Calculated properties

CaCuO2 in P4/mmm, Mo substituting for Cu, 1 in 8 / r2SCAN / lattice constant a 3.890 Å / lattice constant c 3.164 Å / mean distance from the doped site to its 4 nearest neighbours 1.877 Å / change in volume per atom 2.951 %
Cd4SSe2Te in I-42m, tetragonal / r2SCAN / lattice constant a 6.180 Å / lattice constant c 12.31 Å